At the PW91 level, AlOs$_3$YSi (space group #194) shows a density of states within about 0.4 eV of the Fermi level of 0.939 states/eV per atom.
According to GGA-PBEsol, Al$_8$C$_3$N$_4$ (space group #166) has a density of states within about 0.4 eV of the Fermi level of 0.093 states/eV per atom.
According to GGA-PBEsol, ordered Ta$_{0.25}$Nb$_{0.75}$S$_2$ (space group #10) (-0.75% (001) biaxial strain) has a density of states within about 0.4 eV of the Fermi level of 0.550 states/eV per atom, an energy relative to the unstrained cell of 1.218 meV/atom and a mean in-plane stress, positive in tension of -1.324 GPa.
At the PBE+D3(BJ) level, ordered PtS$_{0.5}$Se$_{1.5}$ (space group #10) (ε_[010] = -4.5%, uniaxial) (remark: doubtful: the average over energy may be far from the value at the Fermi level itself, and can even change the other way) shows a density of states within about 0.4 eV of the Fermi level of 0.227 states/eV per atom.
At the r²SCAN level, IrRuO$_4$ (space group #113) (+3% (110) biaxial strain) shows a density of states within about 0.4 eV of the Fermi level of 0.482 states/eV per atom and a mean in-plane stress, positive in tension of 18.62 GPa.
At the WC level, FeCsSe$_2$ (space group #71) (spin-restricted) (remark: doubtful) shows a density of states within about 0.4 eV of the Fermi level of 0.999 states/eV per atom.
According to GFN1-xTB (tight binding), WNbSe$_4$ (space group #12) (-1% (100) biaxial strain) has a density of states within about 0.4 eV of the Fermi level of 0.644 states/eV per atom.
At the GGA-PBE level, Tl6Sb5Bi (space group P-4m2) (remark: doubtful) shows a density of states within about 0.4 eV of the Fermi level of 0.223 states/eV per atom.